Simulation summary

ZrTi4N5 [I4/mmm] by GGA-PBE → density of states within about 0.2 eV of the Fermi level 0.429 states/eV per atom
NbGaS4 [R-3m] by GGA-PBEsol → density of states within about 0.2 eV of the Fermi level 0.406 states/eV per atom
Sc3CoC4 [Immm], -2% uniaxial strain along [100] by SCAN → density of states within about 0.2 eV of the Fermi level 0.350 states/eV per atom
ZrTiCN [P4/mmm], uniaxial strain ∥ [100]: +3% by DFT-LDA → density of states within about 0.2 eV of the Fermi level 0.327 states/eV per atom, mean Fermi velocity 6.135 10⁵ m/s, energy relative to the unstrained cell 12.03 meV/atom, uniaxial stress, positive in tension 11.91 GPa